Computed values

1. B2 TiCo, Bi-on-Ti substitution, 1 in every 16 substituted: MS1 mean density of states in a window of roughly ±0.4 eV centred on EF 0.565 states/eV per atom, spin polarization around the Fermi energy 59.29 %, total spin moment ms of the cell 15.84 μB, maximum site-projected spin moment 1.432 μB
2. ordered Sn₀.₄₃₇₅Si₀.₅₆₂₅ [Cm, no. 8], neutral Sn-on-Si antisite (site 2 of 9), supercell of 48 atoms: hybrid DFT (HSE06) calculated E_LUMO − E_HOMO 0.000 eV